First-principles data

Task: estimate the HSE06 result for GaAlIn₂PAs₃ [Pmm2, no. 25].
Answer: energy of mixing from GaAl3PAs3 and GaIn3PAs3 in the Pmm2 structure 9.950 meV/atom